DFT results

| formula | symmetry | system | theory | remark | result |
|---|---|---|---|---|---|
| Si vacancy close to the SiO2/4H-SiC interface, SiO2 covering both polar faces of the 4H-SiC | - | in 4H-SiC, 3.8 Å from C-face SiO2/4H-SiC(000-1) interface 2, site coordinated by 4 C | HSE | one site in one model | net spin magnetic moment in charge state -4 0.00 μB; R_min(C-C) across the vacancy (charge -4) 3.32 Å |
| a 3-atom Ta cluster on monolayer MoS2 | - | unreacted with the surface | rev-vdW-DF2 | the same calculation in r2SCAN+rVV10 missed its lab check; rests on an intact structure that is metastable against reacting with the surface | energy of the heaped or upright form less the flat-lying form 1.43 eV |
| gaseous BMe2(OH2) | - | name: aquadimethylboron | ωB97M-V without VV10//ωB97X-D3(BJ) | - | magnitude of the dipole moment 3.22 D |
| a-Si3N4 with an areal density of 4.3 per nm² for NH2 and 4.3 per nm² for NH | - | bis(2,4-dimethylpentadienyl)ruthenium adsorbed, surface cell area 1.16 nm² | transition-state theory on rev-vdW-DF2//r2SCAN+rVV10 | not checked against measurements; one patch of a glass that a learned potential made; the slab has a lower form | activation energy of non-dissociative desorption at 250 °C (Arrhenius) 0.62 eV; base-10 logarithm of the rate constant for desorption of the intact molecule in s⁻¹ at 150 °C 10.2; base-10 logarithm of the rate constant for desorption of the intact molecule in s⁻¹ at 250 °C 11.7; base-10 logarithm of the rate constant for desorption of the intact molecule in s⁻¹ at 350 °C 12.6 |
| gaseous SnF4(OH2) | - | name: aquatetrafluorotin | ωB97M-V//ωB97X-D3(BJ) | not checked against measurements; probably too low, as the hole spreads too widely | VIE 14.07 eV |
| In-Ga-Zn oxide (amorphous, 2:1:3 metal atomic ratio) | - | O atom (bonded to 3 In and 1 Zn; 3.14 Å from the defect) at an O vacancy holding one H (charge +1; as H on metal; the missing O was bonded to 1 In and 2 Zn; nearest metals Zn at 2.0 Å, Zn at 2.2 Å, In at 2.5 Å, Zn at 3.0 Å and In at 3.1 Å) | r²SCAN | not checked against measurements; a learned potential made the glass; without the cell's charged background, about 0.2 eV higher per unit of positive charge; with the core hole its sign may differ | initial-state contribution to the O 1s binding energy shift from the average over O atoms in the defect-free film 0.14 eV; O 1s binding energy shift in the initial-state approximation, relative to the same atom without the defect 0.25 eV |
| substitutional N at the O site in amorphous InGaZnO4 quenched at 3 K/ps | - | first coordination shell of the O site before defect formation: Ga 1.88 Å, Zn 2.02 Å, Zn 2.10 Å, In 2.29 Å | HISS | a learned potential made the glass; not checked against measurements, and a related check on crystals missed; a single hole may be bound too weakly; one site in one model; includes a lasting rearrangement of the glass | effective two-electron correlation energy (U_eff) -0.48 eV |
| gas-phase bond cleavage in IrF2(NH2)⁻ yielding IrF(NH2) + F⁻ | - | - | ωB97M-V//ωB97X-D3(BJ) | not checked against measurements; a ground state's spin is unsure | energy change on dissociation at 0 K 2.53 eV |
| aqueous cleavage of the Si-O bond of Si(OH)2-O in the ring Si(OH)2O(SiH2O)4 (a cluster model of SiO2) by H3PO4 | - | explicit solvation by 3 further H2O, 1 mol dm⁻³ etchant, by an associative mechanism | ωB97M-V/C-PCM//B3LYP-D4 | this method missed its lab check; in ωB97M-V/SMD it lies below a neighboring minimum, so is no barrier from that side | activation free energy from the separated reactants to the first transition state (Si–O bond formation) at 25 °C 42.3 kJ mol⁻¹ |
| rutile (TiO2) | - | W-for-Ti substitution (WTi), charge +1, spin 1/2, about D2h symmetry, nucleus: W with 6 O at 1.91 to 1.98 Å, part of the defect and with the most spin | r2SCAN on HSE06 geometries | transition-metal guests' couplings missed their lab check; the orbital term is left out, and may be large; the isotropic part lacks core polarization; in a test radical the isotropic part was over 25% off the all-electron value | b(¹⁸³W) (hyperfine tensor with A∥ = a + 2b) -20.7 MHz |
| hydroxylated α-Al2O3(0001), with 15.3 bridging OH per nm² | - | ordered monolayer of the silanetriol C2H8O3Si (O-H* + R-Si(OH)3 → O-Si(OH)2R* + H2O, R = ethyl), 3.41 molecules per nm², 2 per cell | BEEF-vdW on rev-vdW-DF2 geometries | this kind of calculation missed its lab check; such changes were mostly too negative; the silanes aren't cross-linked | ΔWF upon coating (vacuum-level offset, band bending not included) 1.45 eV |
| clean W(110) | - | dimethylbis(methylcyclopentadienyl)hafnium adsorbed on a full inhibitor layer of aniline (bound by aniline → C6H6N* + ½ H2; 2.0 per nm²), surface cell area 1.48 nm² | transition-state theory on rev-vdW-DF2//r2SCAN+rVV10 | not checked against measurements; with estimated vibrations | activation energy of non-dissociative desorption at 250 °C (Arrhenius) 0.82 eV; base-10 logarithm of the rate constant for desorption of the intact molecule in s⁻¹ at 150 °C 8.6; base-10 logarithm of the rate constant for desorption of the intact molecule in s⁻¹ at 250 °C 10.5; base-10 logarithm of the rate constant for desorption of the intact molecule in s⁻¹ at 350 °C 11.7 |
| Al | - | substitutional Ag atom (AgAl) | RPBE | the same calculation in PBEsol missed its lab check | Ω_rel 1.6 Å³; dE_f/dε for biaxial strain in the (111) plane, tension positive -8 meV/%; slope of defect formation energy vs. axial tensile strain, uniaxial stress in the [100] direction -2 meV/% |
| single Au adatom on a freestanding 1T-SnS2 monolayer | - | - | r2SCAN+rVV10 | such values missed their lab check | (+1/+2) thermodynamic transition level above the valence band edge -0.85 eV; (+1/+2) thermodynamic transition level below the conduction band edge 2.80 eV; ε(+2/+1) vs. vacuum -7.96 eV; (0/+1) thermodynamic transition level above the valence band edge 1.40 eV; (0/+1) thermodynamic transition level below the conduction band edge 0.55 eV; ε(+1/0) vs. vacuum -5.71 eV |
| half-Heusler MgCuBi | F-43m | - | PBEsol + Boltzmann transport with electron-phonon scattering | the same calculation in r2SCAN missed its lab check | phonon contribution to the electrical resistivity at 295 K 14.4 μΩ-cm; electron mean free path at 295 K, ρλ/ρ_ph 19.0 nm |
| O-vacancy defect in an a-Ga-Zn-O film composition of Ga:Zn = 1:5 (atomic) | - | - | HISS | a learned potential made the glass; not checked against measurements | standard deviation of the (+2/0) charge transition level over sites 0.35 eV; standard deviation among sites of the charge-state transition level (+2/0), after any energetically downhill hop in either charge state 0.28 eV; σ of ε(+2/0) over sites, both charges on the same site 0.34 eV |